First-principles data

Q: What does SevenNet-0 (machine-learned potential) give for InGaO3 (R-3) (+0.8% uniaxial strain along [0001])?
A: The strain-induced change in total energy is 0.420 meV atom⁻¹ and the σ$_{uniaxial}$ (tensile > 0) is 1.454 GPa.

Task: estimate the DFT-PBEsol result for Al$_{6}$N$_{5}$P (P3m1) (-2% equibiaxial strain in (0001)) (remark: doubtful).
Answer: strain-induced change in total energy 8.923 meV atom⁻¹

Q: What does LAK give for Ag$_{2}$PdO$_{2}$ (Immm) (shear strain of +0.75% between the [010] and [001] directions)?
A: The strain-induced change in total energy is -0.008 meV atom⁻¹ and the tangential stress is 0.142 GPa.

Q: What does CHGNet 0.3.0 (machine-learned potential) give for Na$_{2}$CoNiO$_{4}$ (P$\bar{3}$m1) (+1.6% equibiaxial strain in (0001))?
A: The strain-induced change in total energy is 3.213 meV atom⁻¹ and the mean in-plane stress (negative in compression) is 3.077 GPa.

Q: What does PBE0 give for K$_{2}$PtC$_{2}$ (P$\bar{3}$m1) (-1% equibiaxial strain in (0001)) (remark: doubtful: it includes the strain energy of another functional's geometry)?
A: The strain-induced change in total energy is 0.794 meV atom⁻¹.

Q: What does EAM (force field) give for tetrataenite (NiFe) (uniaxial ε_[100] = +1.5%, ε$_{⊥}$ = 0)?
A: The strain-induced change in total energy is 3.588 meV atom⁻¹ and the σ$_{uniaxial}$ (tensile > 0) is 7.175 GPa.

Q: What does DFT-PBEsol give for a two-dimensional crystal of GeSb$_{2}$SeTe$_{3}$ (both in-plane lattice constants changed by +1%)?
A: The strain-induced change in total energy is 1.429 meV atom⁻¹ and the average in-plane stress σ$_{2D}$ (+ tensile, − compressive) is 1.117 N/m.

Task: estimate the PET-OMat-S (machine-learned potential) result for Zn5S4Se (R3m) (+2% uniaxial strain along [0001]).
Answer: strain-induced change in total energy 2.805 meV atom⁻¹ and σ$_{uniaxial}$ (tensile > 0) 2.172 GPa